First-principles data

| compound | symmetry | case | functional | conduction-band effective mass [m₀] | expt. |
|---|---|---|---|---|---|
| AlBiO3 | R3m, rhombohedral | +3% biaxial strain in the (0001) plane | PBE+D3(BJ) | 0.33 | - |
| niobia | Pbam, orthorhombic | +1.5% biaxial strain in the (010) plane | DFT-LDA | 0.93 | Nb2O5 (α): electron mass 4 m_e (oxygen-deficient, n-type, Seebeck effect) |